| crystal | space group | system | functional | result |
|---|---|---|---|---|
| C1 I2 Sc2 | R-3m | R-3m symmetry prior to optimization | r2SCAN+D3(BJ) | structural energy difference relative to the P-3m1 form 0.53 meV atom⁻¹ |
| C4 Si1 V2 Zr1 | P3m1 | - | DFT-PBEsol | near-Fermi-level density of states (DOS, window half-width ≈ 0.2 eV) 0.583 states/eV per atom |